{"compound": "Zn₂Si₃O₈", "space_group": "No. 12", "system": "neutral point defect Si_Zn, relative to the pure elements, supercell of 26 atoms", "method": "PBEsol", "formation energy [eV]": 1.1}
{"compound": "La₄Ag₃Cu", "space_group": "No. 123", "system": "(110) surface, 7.8 Å thick", "method": "HSE06", "theoretical band gap [eV]": 0.0}
{"compound": "HfZr₃O₈", "space_group": "No. 8", "system": "neutral point defect V_O (site 5 of 8), 36-atom supercell", "method": "GAM", "theoretical widest gap near the Fermi level [eV]": 2.958, "theoretical gap between filled and empty levels [eV]": 0.990}
{"compound": "cation-ordered rock-salt trilithium niobate", "system": "point defect Sr_Nb, 1-in-4 replacement", "method": "optPBE-vdW", "net spin moment of the cell [μB]": 3.001, "largest spin moment on one atom [μB]": 0.575}
{"compound": "FeCoSi", "space_group": "No. 189", "system": "(101̄0) surface, 10.1 Å thick", "method": "PBEsol+DMFT", "largest lasting moment of a d shell in the paramagnet [μB]": 2.013, "largest instantaneous moment of a d shell [μB]": 2.394, "mass enhancement of the quasiparticles": 3.470}
{"compound": "Co₂Sb₃", "space_group": "No. 167", "system": "neutral point defect Sbᵢ, 30-atom supercell", "method": "PBEsol", "remark": "doubtful: the average over energy may be far from the value at the Fermi level itself, and can even change the other way", "density of states within about 0.4 eV of the Fermi level [states/eV per atom]": 0.673}
{"compound": "Sc₄Si₂C", "space_group": "No. 69", "method": "PBEsol", "density of states within about 0.4 eV of the Fermi level [states/eV per atom]": 0.297}
{"compound": "InGa₂AsSb₂", "space_group": "No. 8", "method": "PET-OMat-S (machine-learned potential)", "elastic Debye temperature [K]": 234.6}
{"compound": "AgCuO₂", "space_group": "No. 14", "system": "(001) surface, 7.2 Å thick", "method": "PBEsol", "surface energy [J/m2]": 0.9}
{"compound": "BaPtBi", "space_group": "P-6m2", "system": "neutral H interstitial, 24-atom cell, from the pure elements", "method": "rVV10", "remark": "doubtful: it includes the strain energy of another functional's geometry", "formation energy [eV]": 0.0}
{"compound": "CoAlO₄", "space_group": "No. 65", "method": "r2SCAN", "longitudinal speed of sound in a polycrystal [km/s]": 9.088, "transverse speed of sound in a polycrystal [km/s]": 5.003, "elastic Debye temperature [K]": 802.6}
{"compound": "La2Pt2Ge3", "space_group": "P21/m", "method": "SOGGA", "density of states within about 0.4 eV of the Fermi level [states/eV per atom]": 0.423}
{"compound": "Ti₄CoSn", "space_group": "No. 124", "system": "(101) surface, 4.0 Å thick", "method": "r2SCAN", "density of states within about 0.2 eV of the Fermi level [states/eV per atom]": 1.204}
{"compound": "InSb₂O₄Br", "space_group": "No. 123", "system": "neutral point defect Hᵢ, relative to the pure elements, supercell of 32 atoms", "method": "LDA", "remark": "doubtful: it includes the strain energy of another functional's geometry", "formation energy [eV]": 1.2}
{"compound": "Ba2MgSeO6", "space_group": "Fm-3m", "system": "(110) surface, 8.4 Å film", "method": "HSE06", "mean distance to the nearest neighbour [Å]": 2.002, "distance between the film's outermost nuclei [Å]": 7.996, "shortest distance between two atoms [Å]": 1.692}
{"compound": "W3Mo2S10", "system": "sheet", "method": "HSE06", "electron affinity [eV]": 4.0}